First-principles data

When rhombohedral Ba4Mo2ReO12 [No. 166] is calculated with DFT (r2SCAN), the bulk modulus K is 121 GPa.